First-principles data

* C₂Ge₅Pb [No. 156]: rev-vdW-DF2 formation energy 1.12 eV/atom
* Au2SnBi [P-6m2]: r2SCAN meta-GGA formation energy -0.06 eV/atom
* CNNbZr [No. 123]: PET-OMat-S (machine-learned potential) formation energy -1.02 eV/atom
* PbSe₂Zn [No. 156]: r2SCAN+rVV10 formation energy -0.56 eV/atom
* Fe₁₂Li₂P₇ [No. 174]: GGA-PBE formation energy -0.54 eV/atom
* ZnCdTe2 [P4/mmm]: PET-OMat-S (machine-learned potential) formation energy -0.20 eV/atom
* AsPSiZn [No. 24]: DFT-LDA formation energy -0.19 eV/atom
* Li₂NbO₆Ta [No. 146]: GGA-PBEsol formation energy -2.73 eV/atom
* O₄SiTi [No. 65]: MS2 formation energy -2.81 eV/atom
* HfS₈Zr₃ [No. 115]: DFT-LDA formation energy -1.51 eV/atom
* TiZn [No. 166]: PW91 (remark: doubtful: it includes the strain energy of another functional's geometry) formation energy -0.03 eV/atom
* CNNbTi [No. 160]: r2SCAN meta-GGA formation energy -1.27 eV/atom
* Li₄P₄SiSn [No. 38]: SevenNet-l3i5 (machine-learned potential) (remark: doubtful: it relaxed to a cell whose proportions differ from the given one's by over 8%) formation energy -0.18 eV/atom
* Fe₆NbSn₆ [No. 191]: SevenNet-0 (machine-learned potential) formation energy -0.01 eV/atom
* Mg₂O₃Zn [No. 186]: MACE-MPA-0 (machine-learned potential) formation energy -2.37 eV/atom
* GeO₂Sn [No. 129]: rev-vdW-DF2 formation energy -1.32 eV/atom
* In3GaAlSb5 [Cm]: PBE+D3(BJ) (remark: doubtful: it includes the strain energy of another functional's geometry) formation energy -0.05 eV/atom
* CoFe₂MnNi₈ [No. 25]: DFT-LDA (remark: doubtful: it includes the strain energy of another functional's geometry) formation energy 0.00 eV/atom
* cubic LaTiO3 [Pm-3m]: GGA-PBEsol formation energy -3.33 eV/atom
* GePt₄Si₃ [No. 160]: GGA-PBEsol formation energy -0.54 eV/atom
* Al₅GaP₆ [No. 6]: PET-OMAD-S (machine-learned potential) formation energy -0.54 eV/atom
* CoPt [No. 12]: DFT-LDA (remark: doubtful: it includes the strain energy of another functional's geometry) formation energy 0.02 eV/atom [measured: CoPt (P4/mmm): formation enthalpy -26.8 kJ/mol (ordered)]
* Mn₂PbSb [No. 187]: GGA-PBE formation energy 0.18 eV/atom
* O₆PbSrTa₂ [No. 123]: MACE-MPA-0 (machine-learned potential) formation energy -2.63 eV/atom